Simulation summary

[HSE06+SOC] La6Al2GeS14 (P3), electrons: Seebeck coefficient at 300 K (doping 1e+18 per cm³) = -552 μV/K, Seebeck coefficient at 300 K (doping 1e+19 per cm³) = -356 μV/K, Seebeck coefficient at 300 K (doping 1e+20 per cm³) = -184 μV/K, Seebeck coefficient at 300 K (doping 1e+21 per cm³) = -61 μV/K